Au5Ag2Cu (#139), (100)-oriented surface, 10.0 Å film by HISS => electron work function 4.67 eV
MnCo3 (#187), (11-20)-oriented surface, 7.3 Å film by PBEsol (remark: doubtful) => electron work function 4.29 eV
V3Mo (Immm), (100) surface, 9.0 Å film by r2SCAN => electron work function 3.87 eV
Ca3PdGa3Ge2 (#189), (10-10)-oriented surface, 17.9 Å film by HISS => electron work function 3.15 eV
WMoCr (#156), (11-20)-oriented surface, 8.6 Å film by r2SCAN => electron work function 4.78 eV
V5Pd (C2/m), (100) surface, 13.3 Å film by WC => electron work function 3.45 eV
HfTaMn2 (#123), (110)-oriented surface, 8.7 Å film by BEEF-vdW => electron work function 4.63 eV
CoNi2Al2, thin (001)-oriented layer, about 7 Å thick (on the ordered crystal's own axes), with Pt for the outermost Ni by HSE12s => electron work function 5.43 eV
NbNiCuAl (#216), (110)-oriented surface, 4.2 Å film by HSE06 => electron work function 4.27 eV
LaNiCuSi2 (P4/nmm), (100) surface, 8.2 Å film by LDA => electron work function 4.06 eV
CaNiSb2 (P4/nmm), (100) surface, 8.6 Å film by HSE06 (remark: doubtful) => electron work function 4.03 eV
VTc (#221), (110)-oriented surface, 6.3 Å film by v2-sregTM => electron work function 4.88 eV
Ti6Al2O, (0001) film, about 9 Å thick (on the ordered crystal's own axes), with Zr for the outermost Ti by PBEsol => electron work function 4.20 eV
Ti2Pd2Ag, (100) film, about 15 Å thick (on the ordered crystal's own axes), with Au for the outermost Pd by r2SCAN (remark: doubtful) => electron work function 3.86 eV
Zr2PdSi2 (Immm), (100) surface, 7.6 Å film by r2SCAN+SOC => electron work function 3.85 eV
Au5CuBi4 (#79), (110)-oriented surface, 12.1 Å film by r2SCAN => electron work function 4.35 eV
Ag3In2Sn2 (#12), (001)-oriented surface, 9.6 Å film by r2SCAN+SOC => electron work function 4.33 eV
MnPdNiGa (#119), (100)-oriented surface, 9.5 Å film by r2SCAN+rVV10 => electron work function 4.44 eV
CeRu2P2 (#139), (100)-oriented surface, 4.0 Å film by r2SCAN+SOC => electron work function 4.09 eV
WPt5 (#65), (100)-oriented surface, 5.8 Å film by HSE06 => electron work function 5.30 eV
LaVN2 (#152), (10-10)-oriented surface, 16.0 Å film by LDA => electron work function 3.55 eV
Li3SmBi2 (#164), (10-10)-oriented surface, 4.1 Å film by PBEsol+SOC => electron work function 3.22 eV
Nb4VRu (#123), (101)-oriented surface, 9.0 Å film by r2SCAN+SOC => electron work function 3.53 eV
NiSi (#59), (100)-oriented surface, 8.8 Å film by r2SCAN+rVV10 => electron work function 4.92 eV; vs expt.: NiSi (Pnma): work function 4.82 eV
Ni8SnAs2 (P-1), (100) surface, 8.2 Å film by HSE12s => electron work function 4.84 eV
PdCuGa (#107), (100)-oriented surface, 7.7 Å film by r2SCAN => electron work function 4.49 eV
Sc3SiN (P4/mbm), (100) surface, 9.1 Å film by BEEF-vdW => electron work function 2.78 eV
YVGe (#129), (100)-oriented surface, 9.6 Å film by LDA => electron work function 3.80 eV
MgScPt (P-62m), (10-10) surface, 6.1 Å film by r2SCAN+SOC => electron work function 3.56 eV
CaLa2Pt2PdSn3 (#38), (110)-oriented surface, 7.9 Å film by PBEsol => electron work function 3.11 eV
Sc2RuCo (P4/mmm), (110) surface, 4.4 Å film by PBEsol => electron work function 3.68 eV
Pt3Sn (#194), (0001)-oriented surface, 6.9 Å film by r2SCAN+D3(BJ)+SOC => electron work function 5.15 eV